Compound; Case; Theory; Remark; Formation energy with Fermi level at valence band top (charge +1) [eV]; Formation energy with Fermi level at valence band top (charge 0) [eV]
gittinsite (CaZrSi2O7); La(Ca), optimal growth conditions for forming the defect; r2SCAN with HSE06 band edges; further charges may be stable; -3.93; 1.19